DFT results

[r2SCAN+rVV10] K3CoO4 (potassium cobalt oxide) [I-42m]: mean atomic volume = 17.4 Å³ per atom
[r2SCAN+U] NaMn2F6 (sodium manganese fluoride) [P1]: formation energy from the elements = -2.89 eV per atom
[HSE06 with spin-orbit coupling] LiBa2NpO6 (lithium barium neptunium oxide) [Fm-3m]: difference between the minimum direct gap and the fundamental gap (HSE06+SOC) = 0.01 eV
[DD-RSH-CAM with spin-orbit coupling] CsAgH2 (cesium silver hydride) [R-3c]: computed band gap E_g = 3.52 eV
[r2SCAN+U+rVV10] MnPtI6 [R-3]: magnetic moment per atom = 0.00 μ_B/atom
[HSEsol] InSn2Br5 [I4/mcm]: computed minimum direct band gap = 2.89 eV, computed E_g (with SOC) = 2.70 eV, density = 5.19 g/cm³, signed distance to the hull of all other phases (positive above) = 6 meV/atom
[G₀W₀@r2SCAN] LiClO4·H2O [P1]: lowest direct E_g^QP (G0W0 from r2SCAN) = 10.25 eV, ΔE_g (direct minus fundamental, G0W0 from r²SCAN) = 0.05 eV
[r²SCAN] Ta2VSiC [Cmcm]: density = 11.23 g/cm³, signed distance to the hull of all other phases (positive above) = 42 meV/atom, cohesive energy (E_coh) = 7.23 eV per atom, density of states at the Fermi level = 0.44 per eV per atom
[r²SCAN] intermetallic Sr2Hg4TlSn [P4/mmm]: magnetic moment per atom = 0.00 μ_B/atom
[DD-r2SCANH with spin-orbit coupling] NaBeAsO4 [I-4]: computed band gap E_g = 8.90 eV
[HSE06] rhombohedral Bi2Te3: computed minimum direct band gap = 0.96 eV; vs observed: smallest direct gap = 0.18 eV
[GGA-PBE] LiF3 (lithium fluoride) [R-3m]: mean atomic volume = 11.8 Å³ per atom
[HSEsol] LiYTe2 [I-42d]: computed minimum direct band gap = 3.09 eV, density = 4.06 g/cm³, signed distance to the hull of all other phases (positive above) = 266 meV/atom
[HSE06] Cs3Ba2Pa3O11 (cesium barium protactinium oxide) [P4/mmm]: computed band gap E_g = 3.82 eV
[r2SCAN+rVV10] Ba4CrSe5 (barium chromium selenide) [P4/nmm] (remark: the magnetic order is undecided): magnetic moment per atom = 0.40 μ_B/atom
[GGA-PBE] TbHfF7 (terbium hafnium fluoride) [P21/m] (remark: 4f levels left out): computed minimum direct band gap = 6.74 eV